DFT results

crystal  symmetry  system  theory  computed E_gap [eV]
LaCr2P2  I4/mmm  (101) surface, 7.1 Å film  HSE03  0.00
RuTeSe  P2/m, No. 10  -  hybrid DFT (HSE06)  0.50
Sc3RhIn3Sn2  P-62m  -  HISS  0.00
RbK2H2F  I4/mmm, No. 139  -  DFT (r2SCAN)  4.21